Computed values

| Formula | Space group | Functional | Rigidity modulus μ of the isotropic aggregate [GPa] | Orientation-averaged Young's modulus [GPa] | Polycrystalline Poisson's ratio ν | Elastic modulus C11 [GPa] | Elastic modulus C12 [GPa] | Elastic modulus C13 [GPa] | experiment |
|---|---|---|---|---|---|---|---|---|---|
| cubic Ni2OTi4 | Fd-3m | optB86b-vdW | 68.1 | 181 | 0.331 | 270 | 133 | 133 | Ni2OTi4 (phase not stated): Young's modulus = 261.9 GPa (reaction phase in brazed joint, nanoindentation) |
| hexagonal Br3CsMn | P63/mmc | r²SCAN0 | 5.75 | 15.3 | 0.331 | 27.8 | 9.5 | 5.0 | - |
| chalcopyrite-type GeP2Zn | - | HSE06+D3 | 55.5 | 139 | 0.248 | 142 | 64.4 | 67.1 | - |
| thiospinel Cr2S4Zn | - | optB86b-vdW | 39.3 | 103 | 0.313 | 135 | 70.5 | 70.5 | - |